First-principles data

At the rev-vdW-DF2 level, a sheet of W2S2SeTe (Cm) (1L) shows a formation energy of -0.55 eV per atom.

At the r²SCAN+SOC level, Y4CBiSb (Cmcm) (remark: doubtful: it includes the strain energy of another functional's geometry) shows a formation energy of -0.92 eV per atom.

According to WC, KAuCl2 (C2/m) (remark: doubtful: it includes the strain energy of another functional's geometry) has a formation energy of -1.06 eV per atom.

At the DFT-r2SCAN level, NaAg2Bi3ZrS8 (C2/m) shows a formation energy of -0.76 eV per atom.

According to DFT-r2SCAN, Pt3Pd2Ga (C2/m) has a formation energy of -0.27 eV per atom.

According to r²SCAN+D3(BJ), Hf4ZrSe10 (C2/m) has a formation energy of -1.57 eV per atom.

At the DFT-PBEsol level, KScSeTe (R3m) shows a formation energy of -1.42 eV per atom.

According to DFT-PBEsol, ScPd4ZnGa2 (Immm) has a formation energy of -0.73 eV per atom.

At the SCAN level, Mo3AsP2 (R32) (remark: doubtful: it includes the strain energy of another functional's geometry) shows a formation energy of -0.50 eV per atom.

At the DFT-PBEsol level, Hf3PdNi2Al3 (P-62m) shows a formation energy of -0.67 eV per atom.

At the PET-MAD-S 1.6 (machine-learned potential) level, Nb3V3C4 (Amm2) shows a formation energy of -0.29 eV per atom.

At the DFT-r2SCAN level, La2Ag3CuAl4 (P-4m2) shows a formation energy of -0.37 eV per atom.

At the DFT-r2SCAN level, PbSn5S6 (C2/m) shows a formation energy of -0.44 eV per atom.

According to vdW-DF2, Mg2ZnS2Te (Cmc21) has a formation energy of -1.30 eV per atom.

At the vdW-DF2 level, V4O2H7F (P1) (remark: doubtful: it includes the strain energy of another functional's geometry) shows a formation energy of -0.79 eV per atom.

At the DFT-HSE06 level, WPd3Cu2 (P4/mmm) (remark: doubtful: it includes the strain energy of another functional's geometry) shows a formation energy of -0.11 eV per atom.